DFT-LDA gives NiCr4 (Fmmm) a calculated VBM–CBM gap of 0.0 eV.